Simulation summary

## FePd2Ni5 [I4/mmm], at 3 GPa
DFT-PBEsol results
DOS near EF (about ±0.2 eV): 0.919 states/eV per atom
spin polarization P close to the Fermi level: -56.34 %
maximum site-projected spin moment: 2.804 μB
magnetocrystalline anisotropy energy (positive for an easy axis): -0.040 meV per atom
Ku: -0.563 MJ/m³
orbital part of the moment on the most strongly magnetic element: 0.049 μB

## V5RuGe2 [P-4m2], -0.8% uniaxial strain along [100]
DFT-PBEsol results
DOS near EF (about ±0.2 eV): 0.547 states/eV per atom
ΔE vs. the undeformed cell: 0.883 meV per atom
uniaxial stress (tension positive): -2.735 GPa

## CuAuSn [R-3m], on the lattice of CuInSn
vdW-DF2 results
DOS near EF (about ±0.2 eV): 0.377 states/eV per atom

## CaFeNiSi2 [I-4m2], -3% biaxial strain in the (001) plane, other dimensions held
DFT-PBEsol results
DOS near EF (about ±0.2 eV): 0.448 states/eV per atom
ΔE vs. the undeformed cell: 27.43 meV per atom
half-trace of the in-plane stress tensor (compression negative): -10.57 GPa

## Hf3SiO [Cmcm], at 6 GPa
v2-sregTM results
DOS near EF (about ±0.2 eV): 0.289 states/eV per atom

## BaSn5 [P6/mmm]
HISS results
remark: doubtful
DOS near EF (about ±0.2 eV): 0.340 states/eV per atom

## AgCu8 [P-31m]
DFT (LDA) results
remark: doubtful
DOS near EF (about ±0.2 eV): 0.264 states/eV per atom

## NiAs-type AlAs, +2% uniaxial strain along [0001]
TPSS results
DOS near EF (about ±0.2 eV): 0.235 states/eV per atom
mean carrier speed at the Fermi energy: 5.864 10⁵ m/s
uniaxial stress (tension positive): 2.366 GPa

## TaNb2Si2 [P4/mbm], -0.8% biaxial strain in the (110) plane
DFT (r2SCAN) results
DOS near EF (about ±0.2 eV): 0.560 states/eV per atom
ΔE vs. the undeformed cell: 2.753 meV per atom
half-trace of the in-plane stress tensor (compression negative): -3.304 GPa

## Hf2ZrVN4 [Pmmm], at 12 GPa
HISS results
DOS near EF (about ±0.2 eV): 0.185 states/eV per atom
spin polarization P close to the Fermi level: -4.73 %
maximum site-projected spin moment: 2.168 μB

## InB3P2Sb2 [Cmm2]
DFT-PBEsol results
DOS near EF (about ±0.2 eV): 0.424 states/eV per atom

## Hf2PtS4Te2 [P3m1]
HSE06+D3(BJ) results
DOS near EF (about ±0.2 eV): 0.092 states/eV per atom

## BaNpO3 [Pm-3m]
HISS results
remark: doubtful
DOS near EF (about ±0.2 eV): 0.640 states/eV per atom
spin polarization P close to the Fermi level: 100 %

## cubic CaVO3 [Pm-3m]
LDA (VWN) results
DOS near EF (about ±0.2 eV): 0.312 states/eV per atom
spin polarization P close to the Fermi level: 6.27 %
maximum site-projected spin moment: 0.160 μB

## RhCo6Pt [P-6m2]
vdW-DF2 results
DOS near EF (about ±0.2 eV): 0.850 states/eV per atom
spin polarization P close to the Fermi level: -56.96 %
maximum site-projected spin moment: 1.748 μB

## Sr4Ga3Si [Pmm2]
AM05 results
DOS near EF (about ±0.2 eV): 0.741 states/eV per atom

## Ti3Pd2PtIn3 [P-62m], +3.6% uniaxial strain along [0001], other dimensions held
DFT-PBEsol results
DOS near EF (about ±0.2 eV): 0.650 states/eV per atom
spin polarization P close to the Fermi level: 8.03 %
maximum site-projected spin moment: 0.330 μB
uniaxial stress (tension positive): 4.332 GPa

## BaLaS2Br [P4/nmm]
TASK results
DOS near EF (about ±0.2 eV): 0.160 states/eV per atom

## Ba2TcSe4 [I4/mmm], +2.4% biaxial strain in the (100) plane
DFT-PBEsol results
DOS near EF (about ±0.2 eV): 0.609 states/eV per atom
ΔE vs. the undeformed cell: 7.613 meV per atom
half-trace of the in-plane stress tensor (compression negative): 1.930 GPa

## Fe3Pt [P4/mmm]
hybrid DFT (HSE06) results
DOS near EF (about ±0.2 eV): 0.331 states/eV per atom
spin polarization P close to the Fermi level: -32.95 %
maximum site-projected spin moment: 3.280 μB
experiment: Fe3Pt (ordered fcc, Pm-3m): ordered moment 2.7 μB (for Fe)

## La2Pt [R-3m]
DFT (r2SCAN) results
remark: doubtful: it relaxed to a cell whose proportions differ from the given one's by over 8%
DOS near EF (about ±0.2 eV): 1.121 states/eV per atom
mean carrier speed at the Fermi energy: 3.251 10⁵ m/s

## Ta2CoNiSi2 [R-3m]
hybrid DFT (HSE06) results
DOS near EF (about ±0.2 eV): 0.455 states/eV per atom

## Y5ScGa2O2 [Amm2]
DFT-PBEsol results
DOS near EF (about ±0.2 eV): 0.727 states/eV per atom

## DyIBr [P21/m]
rVV10 results
DOS near EF (about ±0.2 eV): 2.295 states/eV per atom
spin polarization P close to the Fermi level: -83.03 %
maximum site-projected spin moment: 4.227 μB